DFT results

compound, space group, system, theory, remark, surface formation energy [J m⁻²]
Al8Ir2Rh, Immm, "(001) facet, 5.7-Å-thick slab", HSE, doubtful: it includes the strain energy of another functional's geometry, 1.86
Ba3Cu2Si4, C2/m, "(110) facet, 7.7-Å-thick slab", r2SCAN+SOC, -, 0.73
AgCu3Ni, R3m, "(11-20) facet, 6.5-Å-thick slab", EAM (force field), -, 1.44
AlB6Hf2, P6/mmm, "(10-10) facet, 18.5-Å-thick slab", r2SCAN+SOC, doubtful: it includes the strain energy of another functional's geometry, 3.39